Within r²SCAN, the (110) surface of MgSc2Fe in P4/mmm (4.4 Å film) is found to have an E_vac − E_F of 3.37 eV.